First-principles data

At the TASK level, P on Si's site with added H near the interface of SiO2 on Si0.75Ge0.25(001) strained to Si (3.5 Å into the Si0.75Ge0.25 from interface 1) (remark: one site in one model; a metastable level in HSE06; the passivant doesn't stay bonded at the defect; the same calculation in HSE06 missed its lab check) shows a transition level above valence band of Si0.75Ge0.25 (+2/+1) of 0.06 eV.
According to HSE06, a near-interface Si vacancy, HfO₂/SiO₂ on (001) Si₀.₇₅Ge₀.₂₅ strained to the Si lattice (distance 1.6 Å into Si₀.₇₅Ge₀.₂₅ from interface 4, (001) lower face of Si₀.₇₅Ge₀.₂₅ meeting SiO₂, site coordinated by 4 Si) (remark: one site in one model; one charge is only metastable; the defect moves or rebonds away from this site; includes a wider rearrangement of the stack; not converged with the cell's size; this method missed its lab check) has a transition level above valence band of Si0.75Ge0.25 (+1/0) of -0.39 eV, a transition level below conduction band of Si0.75Ge0.25 (+1/0) of 1.30 eV, a transition level above valence band of amorphous HfO2 (+1/0) of 3.11 eV, a transition level below conduction band of amorphous HfO2 (+1/0) of 2.45 eV, a transition level above valence band of amorphous SiO2 (+1/0) of 3.68 eV and a transition level below conduction band of amorphous SiO2 (+1/0) of 3.80 eV.